First-principles data

Within HSE06, a defect pair of N substituting for O and an interstitial H atom in beta-gallia [No. 12] (O sublattice position coordinated by 3 Ga atoms, mean separation 1.87 Å, total spin magnetization 1 μB (charge state +1), 0 μB (charge state 0), metastable state of the +1 defect) (remark: one charge is never the lowest (negative U); such barriers missed their lab check, and real ones can be far lower) is found to have a classical electron-capture energy barrier from the crossing of the configuration-coordinate curves, initial charge +1 of 0.78 eV. Within DD-r2SCAN, Ti substituting for W in 2H-tungsten(IV) selenide (total magnetic moment 0 μB for q = 0 and 1 μB for q = -1) (remark: the spin is unsure; from an extrapolated curve; such barriers missed their lab check, and real ones can be far lower) is found to have a classical thermal barrier for hole capture from the 1D configuration-coordinate model, starting charge state -1 of 0.92 eV. Within DD-r2SCAN, a defect pair of Se substituting for As and the As vacancy in gallium(III) arsenide (total magnetic moment 1 μB for q = +1 and 0 μB for q = 0) (remark: one charge is never the lowest (negative U); one vibration describes it poorly; from an extrapolated curve; such barriers missed their lab check, and real ones can be far lower) is found to have a classical thermal barrier for hole capture from the 1D configuration-coordinate model, starting charge state 0 of 0.01 eV and a ΔE_b for h⁺ capture (Marcus), initial charge state 0 of 0.00 eV. Within HISS, a defect pair of N substituting for O and a Zn-on-Ga antisite defect in indium gallium zinc oxide [No. 10] (cation-ordered structure, O site coordinated by 1 Ga + 3 In, average distance 2.15 Å, total magnetic moment 1 μB for q = +3 and 2 μB for q = +2, metastable configuration for q = +2) (remark: it has rearranged away from the named sites; an unsure charge correction; from an extrapolated curve; such barriers missed their lab check, and real ones can be far lower) is found to have a classical electron-capture energy barrier from the crossing of the configuration-coordinate curves, initial charge +3 of 0.07 eV, a nonradiative electron capture barrier in the Marcus approximation, charge state +3 before capture of 0.09 eV and a ΔE_b for h⁺ capture (Marcus), initial charge state +2 of 1.28 eV. Pt on Al's site in wurtzite AlN [P63mc] (net spin 1 μB at charge +2 and 2 μB at charge +1) was studied in HSE06 (remark: from an extrapolated curve; such barriers missed their lab check, and real ones can be far lower), where its classical thermal barrier for hole capture from the 1D configuration-coordinate model, starting charge state +1 equals 0.00 eV. A defect pair of Hf substituting for Si and an interstitial F atom in α-quartz silicon dioxide [No. 154] (spin magnetic moments of 1 and 0 μB in charge states 0 and -1, respectively, metastable in charge state 0) was studied in HISS (remark: from an extrapolated curve; such barriers missed their lab check, and real ones can be far lower), where its classical thermal barrier for hole capture from the 1D configuration-coordinate model, starting charge state -1 equals 0.08 eV. Within HISS, In on Si's site next to interstitial O in diamond cubic Si [Fd-3m] (net spin 1 μB at charge 0 and 0 μB at charge -1) (remark: the pair isn't bound at some charges; one vibration describes it poorly; from an extrapolated curve; such barriers missed their lab check, and real ones can be far lower) is found to have a classical thermal barrier for hole capture from the 1D configuration-coordinate model, starting charge state -1 of 0.07 eV. Within HISS, a defect pair of P substituting for Si and P substituting for Si in β-trisilicon tetranitride (total magnetic moment 0 μB for q = +2 and 1 μB for q = +1) (remark: one charge is never the lowest (negative U); the pair isn't bound at some charges; such barriers missed their lab check, and real ones can be far lower) is found to have a classical thermal barrier for hole capture from the 1D configuration-coordinate model, starting charge state +1 of 0.50 eV and a ΔE_b for h⁺ capture (Marcus), initial charge state +1 of 0.70 eV. Ir substituting for Ti in rutile titania [No. 136] (total magnetic moment 1 μB for q = 0 and 0 μB for q = -1) was studied in DD-r2SCAN (remark: depends on the cell's size; such barriers missed their lab check, and real ones can be far lower), where its classical electron-capture energy barrier from the crossing of the configuration-coordinate curves, initial charge 0 equals 0.36 eV and its nonradiative electron capture barrier in the Marcus approximation, charge state 0 before capture equals 0.31 eV. A defect pair of Mg substituting for Si and the Si vacancy in 4H-carborundum (on a hexagonal Si lattice site and a quasi-cubic Si lattice site, respectively, total spin moment 2 μB in the -2 charge state and 3 μB in the -3 charge state) was studied in r2SCAN (remark: the same atoms are lower as another defect; the spin is unsure; may be a broken-symmetry spin state; the pair isn't bound at some charges; such barriers missed their lab check, and real ones can be far lower), where its classical electron-capture energy barrier from the crossing of the configuration-coordinate curves, initial charge -2 equals 0.41 eV and its nonradiative electron capture barrier in the Marcus approximation, charge state -2 before capture equals 0.44 eV. Within DD-r2SCAN, Y substituting for Ge in α-quartz germanium oxide [No. 152] (total magnetic moment 2 μB for q = +1 and 1 μB for q = 0) (remark: it has rearranged away from the named sites; the same atoms are lower as another defect; the spin is unsure; a real capture probably passes through an excited state; one vibration describes it poorly; from an extrapolated curve; such barriers missed their lab check, and real ones can be far lower) is found to have a classical thermal barrier for hole capture from the 1D configuration-coordinate model, starting charge state 0 of 0.34 eV. A defect pair of N substituting for O and the O vacancy in monoclinic hafnium dioxide (at O sites with 4 Hf neighbors (average 2.20 Å) and 4 Hf neighbors (average 2.20 Å), spin moment 0 μB in the -1 charge state and 1 μB in the -2 charge state, with the -2 charge state in a metastable structure) was studied in r2SCAN (remark: the pair isn't bound at some charges; one charge would lose its carrier to a band; such barriers missed their lab check, and real ones can be far lower), where its classical electron-capture energy barrier from the crossing of the configuration-coordinate curves, initial charge -1 equals 0.27 eV. Zn on Hf's site in HfZrO4 [Pc] (net spin 0 μB at charge 0 and 1 μB at charge -1) was studied in DD-r2SCAN (remark: a lower electronic state was found; one charge is never the lowest (negative U); one vibration describes it poorly; the carrier changes its orbital on the way; from an extrapolated curve; such barriers missed their lab check, and real ones can be far lower), where its classical electron-capture energy barrier from the crossing of the configuration-coordinate curves, initial charge 0 equals 0.00 eV. Interstitial N in bixbyite In2O3 [Ia-3] (net spin 1 μB at charge +2 and 2 μB at charge +1) was studied in HISS (remark: one vibration describes it poorly; the carrier changes its orbital on the way; from an extrapolated curve; such barriers missed their lab check, and real ones can be far lower), where its classical electron-capture energy barrier from the crossing of the configuration-coordinate curves, initial charge +2 equals 2.42 eV and its nonradiative electron capture barrier in the Marcus approximation, charge state +2 before capture equals 0.45 eV. Within DD-r2SCAN, Bi on Zn's site in wurtzite ZnO [P63mc] (net spin 0 μB at charge +3 and 1 μB at charge +2) (remark: one vibration describes it poorly; such barriers missed their lab check, and real ones can be far lower) is found to have a classical electron-capture energy barrier from the crossing of the configuration-coordinate curves, initial charge +3 of 1.63 eV, a nonradiative electron capture barrier in the Marcus approximation, charge state +3 before capture of 0.62 eV, a classical thermal barrier for hole capture from the 1D configuration-coordinate model, starting charge state +2 of 0.20 eV and a ΔE_b for h⁺ capture (Marcus), initial charge state +2 of 0.09 eV. Within HISS, a defect pair of Ge substituting for Ga and the Ga vacancy in gallium(III) nitride (total magnetic moment 1 μB for q = -1 and 0 μB for q = -2) (remark: such barriers missed their lab check, and real ones can be far lower) is found to have a classical electron-capture energy barrier from the crossing of the configuration-coordinate curves, initial charge -1 of 0.32 eV, a nonradiative electron capture barrier in the Marcus approximation, charge state -1 before capture of 0.36 eV and a ΔE_b for h⁺ capture (Marcus), initial charge state -2 of 0.87 eV. A vacancy of Ti in tetragonal SrTiO3 [I4/mcm] (net spin 1 μB at charge -1 and 0 μB at charge -2, in a metastable form at charge -2) was studied in HSE06 (remark: one charge is never the lowest (negative U); depends on the cell's size; may include a distortion of the host itself; from an extrapolated curve; such barriers missed their lab check, and real ones can be far lower), where its classical thermal barrier for hole capture from the 1D configuration-coordinate model, starting charge state -2 equals 0.03 eV. Ni substituting for Al in rhombohedral lanthanum aluminum oxide [No. 167] (total magnetic moment 1 μB for q = 0 and 2 μB for q = -1) was studied in DD-r2SCAN (remark: such barriers missed their lab check, and real ones can be far lower), where its classical electron-capture energy barrier from the crossing of the configuration-coordinate curves, initial charge 0 equals 1.66 eV, its nonradiative electron capture barrier in the Marcus approximation, charge state 0 before capture equals 2.11 eV and its ΔE_b for h⁺ capture (Marcus), initial charge state -1 equals 0.04 eV. An interstitial C atom in monoclinic zirconium oxide [No. 14] (spin magnetic moments of 0 and 1 μB in charge states 0 and -1, respectively, metastable in charge state 0) was studied in DD-r2SCAN (remark: one charge is never the lowest (negative U); a lower electronic state was found; such barriers missed their lab check, and real ones can be far lower), where its classical electron-capture energy barrier from the crossing of the configuration-coordinate curves, initial charge 0 equals 0.08 eV and its nonradiative electron capture barrier in the Marcus approximation, charge state 0 before capture equals 0.04 eV. Within r2SCAN, the O vacancy in rutile stannic oxide (total magnetic moment 0 μB for q = +2 and 1 μB for q = +1) (remark: such barriers missed their lab check, and real ones can be far lower) is found to have a classical thermal barrier for hole capture from the 1D configuration-coordinate model, starting charge state +1 of 0.09 eV. Cr substituting for B in zincblende boron nitride (total magnetic moment 2 μB for q = +1 and 3 μB for q = 0) was studied in r2SCAN (remark: from an extrapolated curve; such barriers missed their lab check, and real ones can be far lower), where its classical electron-capture energy barrier from the crossing of the configuration-coordinate curves, initial charge +1 equals 1.70 eV. Within HISS, Pt substituting for Mg in magnesia (total magnetic moment 1 μB for q = -1 and 0 μB for q = -2) (remark: the carrier changes its orbital on the way; one vibration describes it poorly; such barriers missed their lab check, and real ones can be far lower) is found to have a classical electron-capture energy barrier from the crossing of the configuration-coordinate curves, initial charge -1 of 0.21 eV, a nonradiative electron capture barrier in the Marcus approximation, charge state -1 before capture of 0.08 eV and a ΔE_b for h⁺ capture (Marcus), initial charge state -2 of 1.67 eV. Within r2SCAN, Mn on Si's site in Si2N2O [Cmc21] (net spin 2 μB at charge +1 and 3 μB at charge 0) (remark: from an extrapolated curve; such barriers missed their lab check, and real ones can be far lower) is found to have a classical thermal barrier for hole capture from the 1D configuration-coordinate model, starting charge state 0 of 0.00 eV. Ir substituting for Ga in gallium(III) phosphide (total magnetic moment 1 μB for q = +1 and 0 μB for q = 0) was studied in DD-r2SCAN (remark: the spin is unsure; a lower electronic state was found; from an extrapolated curve; such barriers missed their lab check, and real ones can be far lower), where its classical thermal barrier for hole capture from the 1D configuration-coordinate model, starting charge state 0 equals 0.29 eV. Ti on La's site in hexagonal La2O3 [P-3m1] (net spin 1 μB at charge +2 and 0 μB at charge +1) was studied in r2SCAN (remark: one charge would lose its carrier to a band; the host also self-traps holes; from an extrapolated curve; such barriers missed their lab check, and real ones can be far lower), where its classical thermal barrier for hole capture from the 1D configuration-coordinate model, starting charge state +1 equals 0.22 eV and its ΔE_b for h⁺ capture (Marcus), initial charge state +1 equals 0.23 eV. Within DD-r2SCAN, vanadium substituting for Al in α-aluminium oxide [No. 167] (total magnetic moment 2 μB for q = 0 and 3 μB for q = -1) (remark: such barriers missed their lab check, and real ones can be far lower) is found to have a classical electron-capture energy barrier from the crossing of the configuration-coordinate curves, initial charge 0 of 1.90 eV and a nonradiative electron capture barrier in the Marcus approximation, charge state 0 before capture of 1.85 eV.